Formula; System; Method; Remark; Binding energy per atom relative to isolated adatoms (positive = bound) [eV]; Cohesive energy per atom of the adsorbed cluster, including its bonding to the surface, vs. free atoms (positive = bound) [eV]; Energy required to break up into separate 2- and 2-atom clusters on the surface [eV]
4-atom Mo cluster on hydroxylated monoclinic HfO2(-111), with 2.3 terminal OH and 2.3 bridging OH per nm²; lowest-energy structure found, unreacted with the surface; HSE06+D3(BJ)//r2SCAN+rVV10; "the same calculation in r2SCAN+rVV10 missed its lab check; rests on an intact structure that is metastable against reacting with the surface; the program warned about an electronic state"; 1.73; 3.11; 2.52